DFT results

When Hg at the Zn position (site 3 of 3) in trigonal Zn3Cd3S4Te2 (P3m1, trigonal) (sublattice concentration 1/12) is calculated with RS-DDH, the calculated largest energy gap near the Fermi level is 1.165 eV and the calculated highest occupied to lowest unoccupied eigenvalue gap is 1.165 eV.

We ran DD-r²SCANH+SOC on Ca3TaN3 (Cmcm) and found that its calculated largest energy gap near the Fermi level is 1.419 eV and its calculated highest occupied to lowest unoccupied eigenvalue gap is 1.419 eV.